Formula & Symmetry & Case & Method & Remark & Result & experiment \\
\hline
Zr4NiGa & I422 & (100) surface, 10.0 Å film & optB88-vdW & doubtful: it includes the strain energy of another functional's geometry & surface formation energy 2.06 J/m^2 & - \\
trigonal Cl₆GeRbSc & P312, #149 & (112̄0)-oriented surface, 6.7 Å film & r²SCAN & - & ionization energy 7.31 eV & - \\
orthorhombic Al₂AsSb & Pmm2, #25 & neutral interstitial H atom (Hᵢ), 48-atom cell, from the pure elements & SevenNet-0 (machine-learned potential) & - & E_f 0.67 eV & - \\
orthorhombic CoFe₂NiPt₂ & Amm2, #38 & - & r²SCAN & - & density of states N(E) averaged over approximately EF ± 0.4 eV 0.505 states/eV per atom; degree of spin polarisation around EF -46.30 %; largest atomic spin magnetic moment 3.237 μ_B; ΔE_mix vs. P63/mmc FeCoPt and P63/mmc FeNiPt -1.306 meV/atom & - \\
ilmenite-type zinc metatitanate & - & - & vdW-DF3-opt1 & - & cell volume per atom 10.3 Å^3/atom & - \\
monoclinic AsBrS & P2₁/m, #11 & ultrathin sheet, 3 layers & rVV10 & - & theoretical energy band gap 1.25 eV & bulk AsBrS (phase not stated): band gap 2.5 eV (thermal gap from conductivity, conductivity versus temperature) \\
MnCo2Al3 & P4/mmm & - & HSE12s & - & density of states N(E) averaged over approximately EF ± 0.2 eV 0.367 states/eV per atom; degree of spin polarisation around EF -48.21 %; largest atomic spin magnetic moment 3.762 μ_B & - \\
cubic Mo₃Zn & Pm3̄n, #223 & vanadium incorporated on the Mo sublattice, 1 in 24 & r2SCAN+rVV10 & doubtful: it includes the strain energy of another functional's geometry & substitution energy E_sub -0.05 eV & - \\